1. YAlN2 (P4/mmm): PET-MAD-S 1.6 (machine-learned potential) formation energy -1.2 eV per atom
2. TaTi3Si3Ge (Pmm2): PBE (remark: doubtful: it includes the strain energy of another functional's geometry) formation energy -0.4 eV per atom
3. InAlS3 (R3c): PBE formation energy -0.7 eV per atom
4. TiSi2C3 (P3m1): PBE formation energy -0.2 eV per atom
5. AuCrS2 (R-3m): PBEsol formation energy -0.5 eV per atom
6. ordered Sn1.5Ge0.5C (P3m1): PET-OMat-S (machine-learned potential) formation energy 0.7 eV per atom
7. HfTa5N6 (P-6m2): PET-OMat-S (machine-learned potential) formation energy -1.2 eV per atom
8. BiNbO4 (Cmmm): PBE formation energy -1.9 eV per atom
9. Ta3Co3Ge2Si (P-6): MACE-MPA-0 (machine-learned potential) formation energy -0.4 eV per atom
10. FePdB2 (I-4m2): r2SCAN (remark: doubtful: it includes the strain energy of another functional's geometry) formation energy -0.1 eV per atom
11. GaAl4As4Bi (R3m): PBEsol formation energy -0.3 eV per atom
12. Ga2Al3PAs4 (I-4m2): PET-OMat-S (machine-learned potential) formation energy -0.4 eV per atom
13. MgGd2Pd2 (P4/mbm): PBE+U formation energy -0.7 eV per atom
14. FePt2Ni (P4/mmm): PBEsol formation energy -0.2 eV per atom
15. Mn3PtCu2Sb3 (P3m1): LDA (remark: doubtful: it includes the strain energy of another functional's geometry) formation energy 0.2 eV per atom
16. ScTaP2Cl2 (P-6m2): rev-vdW-DF2 formation energy -0.5 eV per atom